Computed values

optB88-vdW//rev-vdW-DF2 run on surface step CH2CHCHCH2* + O* → CH2CHCCH2* + OH* on the (110) face of molybdenum (remark: not checked against measurements) finished: ΔE of reaction with adsorbates at infinite separation = 0.57 eV
RPBE//rev-vdW-DF2 run on the reaction RuCl4* + B* → RuCl3* + BCl* on Ru(0001) (remark: this method puts whole depositions too far uphill) finished: ΔE of reaction with adsorbates at infinite separation = -0.11 eV
rev-vdW-DF2 run on reaction H2* + O* → OH* + H* on Ru/Si-terminated CsCl-type RuSi(110) (remark: not checked against measurements) finished: ΔE of reaction with adsorbates at infinite separation = -0.05 eV
r²SCAN+rVV10 run on amorphous WO3 with 4.1 OH per nm² (a model of tungsten's native oxide), reaction [C4H9S]* + MoO2Cl2 → Cl* + [C4H9S]MoO2Cl at a full inhibitor layer of butanethiol (bound by BuSH + OH* → C4H9S* + H2O; 4.1 per nm²), less one molecule per cell,, 1.46 nm² cell (remark: not checked against measurements; in the adsorbed product the ligand only bridges to the surface; one patch of a glass that a learned potential made; other bonds change too) finished: ΔE, separated reactants → adsorbed products = -0.18 eV
rev-vdW-DF2 run on surface reaction PH3_ads → PH2_ads + H_ads on NiSi(111), Ni/Si termination (remark: not checked against measurements) finished: ΔE of reaction with adsorbates at infinite separation = -0.86 eV
r²SCAN+rVV10//rev-vdW-DF2 run on the reaction Pt(CH3)(CO)2* → Pt(CH3)(CO)* + CO* on Si-terminated PtSi(011) (axes b < a < c) (remark: this method puts whole depositions too far uphill; a pose with a barely broken bond is lower) finished: ΔE of reaction with adsorbates at infinite separation = -0.27 eV
optB88-vdW//rev-vdW-DF2 run on reaction MoI* + H* → Mo* + HI* on Mo/N-terminated β-Mo2N(001) (remark: this method puts whole depositions too far uphill) finished: ΔE of reaction with adsorbates at infinite separation = 2.19 eV
ωB97M-V//r²SCAN+rVV10 run on non-crystalline SiO2 with 4.1 surface OH groups per square nanometer, reaction OH* + Si(nBu)(OH)3 → C4H11O3Si* + H2O (Si(nBu)(OH)3 = butyltrihydroxysilane), 1.45 nm² supercell (remark: not checked against measurements; one patch of a glass that a learned potential made; the reference surface relaxed to a lower form; the slab has a lower form) finished: ΔE, separated reactants → adsorbed products = -0.84 eV, reaction energy to the fully separated products, referenced to the separated reactants = -0.68 eV, by-product desorption energy = 0.16 eV
rev-vdW-DF2//r²SCAN+rVV10 run on Si(111) with a full layer of Cl, one on each top Si atom, etch step (*Si)SiCl3 → *SiCl + SiCl2(g) (SiCl2 leaving; once the site has reacted with 2 HCl), 1.15 nm² surface cell (remark: r2SCAN+rVV10 missed its lab check on desorption; includes the strain of a crowded layer) finished: ΔE_rxn (to separated products) = 0.15 eV, E_des of the gaseous product = 0.31 eV
optB88-vdW//r²SCAN+rVV10 run on β-Si3N4(0001) surface terminated with 6.0 OH nm⁻² and 6.0 NH nm⁻², reaction O-H* + Ru(EtCp)2 → O-Ru(EtCp)* + EtCpH (Ru(EtCp)2 = bis(ethylcyclopentadienyl)ruthenium) at a full inhibitor layer of (dimethylamino)trimethylsilane (bound by SiMe3(NMe2) + H* → SiC3H9* + C2H7N; 2.0 per nm²), less one molecule per cell,, 1.50 nm² supercell (remark: not checked against measurements; the slab has a lower form) finished: ΔE, separated reactants → adsorbed products = -0.32 eV, reaction energy to the fully separated products, referenced to the separated reactants = 1.38 eV
HSE06-D3(BJ)//r²SCAN+rVV10 run on Cu2O(100) with 5.6 bridging OH per nm² (a model of copper's native oxide), reaction O-[C3H9Si]* + MoCl5 → O-MoCl4* + [C3H9Si]Cl at a full inhibitor layer of (dimethylamino)trimethylsilane (bound by SiMe3(NMe2) + H* → SiC3H9* + C2H7N; 2.8 per nm²), less one molecule per cell,, 1.43 nm² cell (remark: not checked against measurements; other bonds change too) finished: ΔE, separated reactants → adsorbed products = -1.24 eV, reaction energy to the fully separated products, referenced to the separated reactants = -0.53 eV
r²SCAN+rVV10//rev-vdW-DF2 run on *SiH2N(C(CH3)(NCH3))(CH3) → *Me-amd + *SiH2 on CoSi2(111) (Si-term.), Me-amd: N,N'-dimethylacetamidinate (remark: not checked against measurements) finished: ΔE of reaction with adsorbates at infinite separation = 0.13 eV